DFT results

We ran HSE06 hybrid DFT on gold on the lead site (Au_{Pb}) (site 2 of 2) in Hg1 Pb3 Se6 Sn2 in P-1 (1/9 substitution) (remark: doubtful: it includes the strain energy of another functional's geometry) and found that its substitution energy is 1.49 eV.

When Zr substituting for Sc in ScGe2 in C2/c (1 in 10) is calculated with r2SCAN meta-GGA, the substitution energy is -0.24 eV.

When hafnium on the indium site (Hf_{In}) in Cu1 In1 Mg2 Se4 in Cm (1/6 substitution) is calculated with r²SCAN+D3(BJ) (remark: doubtful: it includes the strain energy of another functional's geometry), the substitution energy is -0.41 eV.

When aluminum on the gallium site (Al_{Ga}) in Cu2 Ga2 Ni1 Pd1 Zr2 in P-4m2 (1/8 substitution) is calculated with PET-OMat-S (machine-learned potential), the substitution energy is -0.29 eV.

When niobium on the aluminum site (Nb_{Al}) in Al2 Ru1 in I4/mmm (1/18 substitution) is calculated with r2SCAN meta-GGA, the substitution energy is 1.82 eV.

We ran HSE06 hybrid DFT on tin on the aluminum site (Sn_{Al}) (site 3 of 4) in Al2 Ga1 N2 P1 in P1 (1/8 substitution) (remark: doubtful: it includes the strain energy of another functional's geometry) and found that its substitution energy is 3.53 eV.

We ran HSE06 hybrid DFT on aluminum on the platinum site (Al_{Pt}) in Pt1 Rh1 Sr6 in P-31c (1/4 substitution) and found that its substitution energy is 2.49 eV.

We ran DFT (PBEsol) on Ge substituting for Bi in BaCuBi in P63/mmc (1 in 8) and found that its substitution energy is 0.56 eV.

When manganese on the vanadium site (Mn_{V}) in Mg1 O3 V1 in Cmcm (1/8 substitution) is calculated with DFT (PBEsol), the substitution energy is 3.14 eV.

We ran SevenNet-0+D3(BJ) (machine-learned potential) on tellurium on the arsenic site (Te_{As}) (next to 4 In) in As2 Ga2 In3 Sb3 in R3m (1/8 substitution) and found that its substitution energy is -0.01 eV.

We ran DFT-LDA on silver on the zinc site (Ag_{Zn}) in La1 Si1 Zn1 in P-6m2 (1/8 substitution) (remark: doubtful: it includes the strain energy of another functional's geometry) and found that its substitution energy is 0.38 eV.

When nitrogen on the oxygen site (N_{O}) in La2 Mg1 Nb1 O6 in R-3 (1/18 substitution) is calculated with r2SCAN meta-GGA, the substitution energy is 2.07 eV.